Cu2Ga12LaSr in I4/mmm, tetragonal was studied in SevenNet-l3i5 (machine-learned potential), where its energy of formation equals -0.35 eV/atom.

Au2In2Sn in P-3m1, trigonal was studied in r2SCAN+SOC, where its energy of formation equals -0.16 eV/atom.

Within N12, Ru6SiV5 in Cmmm, orthorhombic (remark: doubtful: it includes the strain energy of another functional's geometry) is found to have an energy of formation of -0.36 eV/atom.

Ru4Ni in Immm was studied in SOGGA (remark: doubtful: it includes the strain energy of another functional's geometry), where its energy of formation equals 0.12 eV/atom.

AlGa3Ge4O14 in P1 was studied in PBEsol, where its energy of formation equals -1.95 eV/atom.

Within r2SCAN+D4, CuInO3 in R3m, rhombohedral is found to have an energy of formation of -1.19 eV/atom.

Within LDA, Br4Sb4Se3Te in P3m1, trigonal is found to have an energy of formation of -0.55 eV/atom.

Nb3RuTa2 in Cmmm, orthorhombic was studied in r2SCAN, where its energy of formation equals -0.18 eV/atom.

Within TM, AuCuGa2Sc2 in Pmc2_1, orthorhombic (remark: doubtful: it includes the strain energy of another functional's geometry) is found to have an energy of formation of -0.63 eV/atom.

Within PBEsol+D3, BiCa2Mg2P2SbSr2 in Cm, monoclinic (remark: doubtful: it includes the strain energy of another functional's geometry) is found to have an energy of formation of -1.04 eV/atom.

Within PBEsol, Be2SnPbSb4 in I-4 is found to have an energy of formation of 0.10 eV/atom.

InSbTe3 in P2/m, monoclinic was studied in r2SCAN+D3(BJ), where its energy of formation equals -0.26 eV/atom.

Within HSE06, MgTiAu4 in P4/mmm (remark: doubtful: it includes the strain energy of another functional's geometry) is found to have an energy of formation of -0.42 eV/atom.

LaCoC in P21/c was studied in r2SCAN+rVV10, where its energy of formation equals -0.26 eV/atom.

Within HSE06, dolomite-type B2CaO6Sn is found to have an energy of formation of -2.54 eV/atom.

Ge2Hf3PZr3 in P-62m, hexagonal was studied in mBEEF, where its energy of formation equals -0.89 eV/atom.

Within SevenNet-l3i5 (machine-learned potential), a sheet of Zr2TiPdTe8 in Pm (1 layer) (remark: doubtful: it includes the strain energy of another functional's geometry) is found to have an energy of formation of -0.68 eV/atom.

Within PBEsol, zinc tantalate in C2, monoclinic is found to have an energy of formation of -2.56 eV/atom.

Pb7S5SeTe in Imm2, orthorhombic was studied in PBEsol, where its energy of formation equals -0.51 eV/atom.

Ca6SnZn5 in Immm, orthorhombic was studied in PBEsol, where its energy of formation equals -0.31 eV/atom.

Within LDA, Y2SSe2 in C2/m is found to have an energy of formation of -2.12 eV/atom.

An atomically thin sheet of BiI2O2Y in P4mm, tetragonal (1 layer thick) was studied in LDA (remark: doubtful: it includes the strain energy of another functional's geometry), where its energy of formation equals -2.23 eV/atom.

Within PBEsol, Sc4TeSe in Cmcm is found to have an energy of formation of -0.93 eV/atom.

Within PBEsol, HfN4Ta4 in I4/m, tetragonal is found to have an energy of formation of -1.19 eV/atom.

Cu2KNaTe2 in P-3m1, trigonal was studied in PBEsol, where its energy of formation equals -0.50 eV/atom.

Within PBEsol+D3(BJ), sanguite (potassium copper trichloride) (remark: not the ground state; doubtful) is found to have an energy of formation of -1.30 eV/atom. Experiment gives it a formation enthalpy of -667 kJ/mol (single crystal, 298.15 K).

Cd2MgTe4Zn in Cm, monoclinic was studied in PBEsol, where its energy of formation equals -0.48 eV/atom.

Within PET-OMAD-S (machine-learned potential), LaSiZn in P-6m2, hexagonal is found to have an energy of formation of -0.62 eV/atom.

Within r2SCAN, O7Si2TiY in C2, monoclinic is found to have an energy of formation of -3.28 eV/atom.

HfS2Se4Sn2 in Cm, monoclinic was studied in r2SCAN+D3(BJ) (remark: doubtful: it includes the strain energy of another functional's geometry), where its energy of formation equals -0.85 eV/atom.

Within LDA, AlGaSTe2 in Cc, monoclinic (remark: doubtful: it includes the strain energy of another functional's geometry) is found to have an energy of formation of -0.50 eV/atom.

P4Sn3 in R-3m, rhombohedral was studied in HSE06 (remark: doubtful: it includes the strain energy of another functional's geometry), where its energy of formation equals 0.07 eV/atom.